Within HSE06, Li₂MgS₄Ti in I4̄, tetragonal is found to have a theoretical smallest direct gap of 3.786 eV.
Within HSE06, AsCaO₈PSr₂ in R3m, rhombohedral is found to have a theoretical smallest direct gap of 6.532 eV and a median energy of the optical transitions of 12.92 eV.
Within LMBJ, AsGa₄Sb₃ in I4̄2m, tetragonal is found to have a theoretical smallest direct gap of 0.826 eV. Experimentally, GaAs0.25Sb0.75 (alloy, F-43m) has a band gap of 0.68 eV (polycrystal, 300 K, optical).
monoclinic BaBiO₃ in C2/m, monoclinic (under uniaxial strain of +4.5% in the [001] direction, other dimensions fixed) was studied in LDA (remark: doubtful: the gap is so narrow that the bands may be crossed or inverted), where its theoretical smallest direct gap equals 0.862 eV.
Within mTASK, HfS₂ in R3̄m, rhombohedral is found to have a theoretical smallest direct gap of 2.947 eV.
AgBaScTe₃ in Cmcm, orthorhombic was studied in PBE0-1/3, where its theoretical smallest direct gap equals 2.395 eV.
Within LDA, MgCd3Zn2S6 in P3m1 (-1% biaxial strain in the (11-20) plane) is found to have a theoretical smallest direct gap of 1.393 eV.
Within GW (G₀W₀@HSE06), C₄H₁₁NO₂Te in Pmn2₁, orthorhombic is found to have a theoretical smallest direct gap of 6.155 eV.
SSe₃Zn₄ in Amm2, orthorhombic was studied in GLLB-SC, where its theoretical smallest direct gap equals 2.447 eV.
Al₂O₆PtSr in R3̄, rhombohedral was studied in PBEsol, where its theoretical smallest direct gap equals 2.821 eV.
O₄Sn₃ in P2₁/c, monoclinic (-1.5% [001] uniaxial strain) was studied in B3LYP, where its theoretical smallest direct gap equals 3.354 eV.
Within WC, Ba₂CaS₃ in P3̄m1, trigonal is found to have a theoretical smallest direct gap of 2.340 eV.
wurtz-stannite Ag₂GeHgS₄ in Pmn2₁, orthorhombic was studied in HSE06, where its theoretical smallest direct gap equals 1.369 eV and its median energy of the optical transitions equals 6.078 eV.
Ge₂O₆PbSr in Fm3̄m, cubic (+1.5% [111] uniaxial strain) was studied in r2SCAN, where its theoretical smallest direct gap equals 0.554 eV.
Within CAM-B3LYP, C₂₈H₁₄Cl₂N₄ in P1̄, triclinic (+1.5% biaxial strain parallel to (001)) (remark: doubtful: the k-mesh, or the interpolation on it, may be too coarse) is found to have a theoretical smallest direct gap of 1.716 eV.
Within HSE06+D3(BJ), stibnite S₃Sb₂ in Pnma, orthorhombic (+1.5% equibiaxial strain in (100), other strain components zero) is found to have a theoretical smallest direct gap of 1.970 eV. As measured, unstrained S3Sb2 (Pnma) has a smallest direct gap of 1.72 eV (single crystal, optical absorption).